First-principles data

| crystal | system | theory | remark | result |
|---|---|---|---|---|
| initially bare Ge(100), with buckled dimers (p(2×2)), after adsorbing 9.4 N per nm² | reaction N(g) → N(surface), 1.28 nm² cell | r2SCAN+rVV10 | this method missed its lab check on metals; a rebuilt layer, which a real surface needn't reach | mean reaction energy (from zero up to this coverage) -4.74 eV |
| initially bare TiN(100), after replacing 1.4 N per nm² by 3 F each | reaction N(surface) + 3 HF(g) → 3 F(surface) + NH3(g), 0.71 nm² cell | RPBE//r2SCAN+rVV10 | not checked against measurements | mean reaction energy (from zero up to this coverage) -2.68 eV |
| O-covered Pt(111) at a coverage of 15.0 O atoms/nm², starting from the clean surface | reaction O(g) → O(surface), surface unit cell of 0.80 nm² | r2SCAN+rVV10 | this method missed its lab check; a rebuilt layer, which a real surface needn't reach; r2SCAN+rVV10's magnetism here may be an artefact | mean reaction energy (from zero up to this coverage) -3.74 eV |
| S-covered Mo(110) at a coverage of 7.2 S atoms/nm², starting from the clean surface | reaction H2S(g) → S(surface) + H2(g), surface unit cell of 0.84 nm² | r2SCAN+rVV10 | this method missed its lab check | mean reaction energy (from zero up to this coverage) -3.00 eV |
| reconstructed bare β-Ga2O3(010) after substitution of Cl for O (7.3 O sites per nm², 2 Cl per site) | reaction O(surface) + 2 HCl(g) → 2 Cl(surface) + H2O(g), surface unit cell of 1.37 nm² | RPBE//r2SCAN+rVV10 | not checked against measurements; a rebuilt layer, which a real surface needn't reach | mean reaction energy (from zero up to this coverage) -0.92 eV; mean reaction energy (from 5.1 per nm² up to this coverage) -0.45 eV |
| Si(110):H, one H on each top Si atom, after substituting Cl for 2.4 H per nm² | reaction H(surface) + HCl(g) → Cl(surface) + H2(g), surface unit cell of 1.25 nm² | RPBE//r2SCAN+rVV10 | r2SCAN+rVV10 missed its lab check on metals | mean reaction energy (from zero up to this coverage) -0.55 eV; mean reaction energy (from 0.8 per nm² up to this coverage) -0.54 eV |
| β-Si3N4(10-10) after exchange of 3.0 N/nm² for F at a F:N ratio of 3:1, starting from the bare surface | reaction N(surface) + 3/2 F2(g) → 3 F(surface) + 1/2 N2(g), surface unit cell of 1.32 nm² | r2SCAN+rVV10 | not checked against measurements; a rebuilt layer, which a real surface needn't reach | mean reaction energy (from zero up to this coverage) -14.04 eV |
| HfO2 (amorphous, initially bare) after HCl adsorption to a surface coverage of 0.8 per square nanometer | reaction HCl(g) → HCl(surface, split or whole), surface unit cell of 1.20 nm² | rev-vdW-DF2//r2SCAN+rVV10 | not checked against measurements; one patch of a glass that a learned potential made | mean reaction energy (from zero up to this coverage) -2.42 eV |
| OH-terminated a-SiO2 (rearranged) after substitution of Cl for 0.7 OH per nm² | reaction OH(surface) + 1/2 Cl2(g) → Cl(surface) + 1/2 O2(g) + 1/2 H2(g), surface unit cell of 1.45 nm² | HSE06//r2SCAN+rVV10 | not checked against measurements; one patch of a glass that a learned potential made | mean reaction energy (from zero up to this coverage) 1.82 eV |
| F-covered Al(100) at a coverage of 9.4 F atoms/nm², starting from the clean surface | reaction HF(g) → F(surface) + 1/2 H2(g), surface unit cell of 1.27 nm² | RPBE//r2SCAN+rVV10 | r2SCAN+rVV10 missed its lab check; a rebuilt layer, which a real surface needn't reach | mean reaction energy (from zero up to this coverage) -1.51 eV |
| surface formed by adsorbing HBr on bare MgO(100) at an areal density of 5.7 nm⁻² | reaction HBr(g) → HBr(surface, split or whole), surface unit cell of 1.41 nm² | (RPA+rSE)@PBEsol//r2SCAN+rVV10 | not checked against measurements; a rebuilt layer, which a real surface needn't reach | mean reaction energy (from zero up to this coverage) -1.19 eV |
| initially bare Au(100), after adsorbing 5.9 Br per nm² | reaction 1/2 Br2(g) → Br(surface), 1.34 nm² cell | RPBE//r2SCAN+rVV10 | r2SCAN+rVV10 missed its lab check | mean reaction energy (from zero up to this coverage) -0.68 eV; mean reaction energy (from 3.0 per nm² up to this coverage) -0.58 eV |